Computed values

Task: estimate the G0W0 from r2SCAN, before the exciton result for C22H4O2F8 (P-1).
Answer: theoretical QP gap E<sub>g</sub> (G₀W₀, no e–h interaction) 3.93 eV